scandium indium aluminum oxide (Sc2InAlO6) (#187) by hybrid DFT (HSE06) → computed band gap E_g 4.04 eV
titanium molybdenum sulfide (TiMoS4) (#187) by DFT (LDA) → density of states at the Fermi level 0.283 states/eV per atom
ordered Sn0.25Si0.75 (#115), -3% (001) biaxial strain by DFT (PBE) → relative change in the (001) interplanar spacing 2.338 %
Mn5Si3-type pentaniobium trisilicide by PBE+rVV10L → density of states within about 0.4 eV of the Fermi energy 0.685 states/eV per atom